DFT results

We ran r2SCAN+rVV10 on the (10-10) surface of CoPd (R-3m) (6.2 Å film) and found that its electronic density of states near the Fermi level (within about 0.2 eV) is 0.877 states/eV per atom, its spin polarization P close to the Fermi level is -68.41 % and its largest single-site spin moment (m_max) is 2.153 μB.